{"formula": "hydroxylated (-111) surface of monoclinic ZrO2, with 4.5 bridging OH groups per nm²", "case": "tricarbonyl(trimethylenemethane)ruthenium adsorbed, 1.33 nm² cell, gas at 10 Pa", "xc": "transition-state theory on HSE06-D3(BJ)//r2SCAN+rVV10", "remark": "not checked against measurements", "log10 of the equilibrium fractional coverage by the intact molecule, ignoring reactions (250 °C)": -5.8}
{"formula": "methylated amorphous SiO2 with 2.8 × 10¹⁴ Si-CH3/cm² and 1.4 × 10¹⁴ OH/cm² (SiOCH model)", "case": "tricarbonyl(trimethylenemethane)ruthenium adsorbed on a full inhibitor layer of acetic acid (bound by AcOH + OH* → C2H3O2* + H2O; 0.7 per nm²), 1.45 nm² cell, gas at 10 Pa", "xc": "transition-state theory on HSE06-D3(BJ)//r2SCAN+rVV10", "remark": "not checked against measurements; one patch of a glass that a learned potential made; the slab may have a lower form; with estimated vibrations", "log10 of the equilibrium fractional coverage by the intact molecule, ignoring reactions (250 °C)": -8.8}
{"formula": "amorphous Al2O3 with 7.2 OH per nm²", "case": "trimethylgallium adsorbed on a full inhibitor layer of (dimethylamino)trimethylsilane (bound by SiMe3(NMe2) + H* → SiC3H9* + C2H7N; 2.7 per nm²), 1.11 nm² cell, gas at 10 Pa", "xc": "transition-state theory on r2SCAN+rVV10", "remark": "not checked against measurements; one patch of a glass that a learned potential made; the slab has a lower form; with estimated vibrations", "log10 of the equilibrium fractional coverage by the intact molecule, ignoring reactions (250 °C)": -7.0}
{"formula": "clean ruthenium (0001) surface", "case": "dichlorobis(cyclopentadienyl)hafnium adsorbed on a full inhibitor layer of acetylacetone (enol) (bound by Hacac → C5H7O2* + ½ H2; 2.5 per nm²), 1.57 nm² cell, gas at 10 Pa", "xc": "transition-state theory on optB88-vdW//r2SCAN+rVV10", "remark": "not checked against measurements; with estimated vibrations", "log10 of the equilibrium fractional coverage by the intact molecule, ignoring reactions (250 °C)": -3.8}
{"formula": "clean TiN(100)", "case": "trimethylgallium adsorbed, 1.16 nm² cell, gas at 10 Pa", "xc": "transition-state theory on r2SCAN+rVV10", "remark": "not checked against measurements", "log10 of the equilibrium fractional coverage by the intact molecule, ignoring reactions (250 °C)": -0.5}
{"formula": "wurtzite CoO(0001) with 5.7 bridging OH per nm² (a model of cobalt's native oxide)", "case": "H2O adsorbed on a full inhibitor layer of acetylacetone (enol) (bound by Hacac + OH* → C5H7O2* + H2O; 2.8 per nm²), 1.40 nm² cell, gas at 10 Pa", "xc": "transition-state theory on rev-vdW-DF2//r2SCAN+rVV10", "remark": "r2SCAN+rVV10 missed its lab check on layers' densities and losses; includes a rearrangement of the surface; this method nearly closes the oxide's gap", "log10 of the equilibrium fractional coverage by the intact molecule, ignoring reactions (250 °C)": -2.9}
{"formula": "Si(100)-2×1:H, with a single H on every dimer atom", "case": "(1-ethyl-1,4-cyclohexadiene)(ethylbenzene)ruthenium adsorbed, 1.18 nm² cell, gas at 10 Pa", "xc": "transition-state theory on optB88-vdW//r2SCAN+rVV10", "remark": "not checked against measurements", "log10 of the equilibrium fractional coverage by the intact molecule, ignoring reactions (250 °C)": -6.9}
{"formula": "OH-terminated wurtzite ZnO(0001) with a bridging hydroxyl density of 5.6 nm⁻²", "case": "MoO2Cl2 adsorbed, 1.08 nm² cell, gas at 10 Pa", "xc": "transition-state theory on optB88-vdW//r2SCAN+rVV10", "remark": "not checked against measurements; includes a rearrangement of the surface; the polar slab has an unscreened field", "log10 of the equilibrium fractional coverage by the intact molecule, ignoring reactions (250 °C)": 0.0}
{"formula": "amorphous Si3N4 with surface densities of 4.3 NH2 and 4.3 NH per nm²", "case": "MoO2Cl2 adsorbed on a full inhibitor layer of phenol (bound by phenol → C6H5O* + H*; 1.7 per nm²), 1.16 nm² cell, gas at 10 Pa", "xc": "transition-state theory on rev-vdW-DF2//r2SCAN+rVV10", "remark": "not checked against measurements; one patch of a glass that a learned potential made; the slab has a lower form; with estimated vibrations", "log10 of the equilibrium fractional coverage by the intact molecule, ignoring reactions (400 °C)": -4.3}
{"formula": "a-HfO2 (6.7 OH/nm²)", "case": "HfI4 adsorbed on a full inhibitor layer of aniline (bound by aniline + OH* → C6H6N* + H2O; 4.2 per nm²), 1.19 nm² cell, gas at 10 Pa", "xc": "transition-state theory on optB88-vdW//r2SCAN+rVV10", "remark": "not checked against measurements; one patch of a glass that a learned potential made; with estimated vibrations", "log10 of the equilibrium fractional coverage by the intact molecule, ignoring reactions (250 °C)": -7.9}
{"formula": "clean tungsten (110) surface", "case": "HfCl4 adsorbed on a full inhibitor layer of acetylacetone (enol) (bound by Hacac → C5H7O2* + ½ H2; 2.7 per nm²), less one molecule per cell,, 1.48 nm² cell, gas at 10 Pa", "xc": "transition-state theory on r2SCAN+rVV10", "remark": "not checked against measurements; with estimated vibrations", "log10 of the equilibrium fractional coverage by the intact molecule, ignoring reactions (250 °C)": 0.0}
{"formula": "bare Cu(111)", "case": "isopropoxodimethylaluminium adsorbed on a full inhibitor layer of acetic acid (bound by AcOH → C2H3O2* + ½ H2; 6.7 per nm²), less one molecule per cell,, 1.48 nm² cell, gas at 10 Pa", "xc": "transition-state theory on optB88-vdW//r2SCAN+rVV10", "remark": "not checked against measurements; with estimated vibrations", "log10 of the equilibrium fractional coverage by the intact molecule, ignoring reactions (250 °C)": -2.8}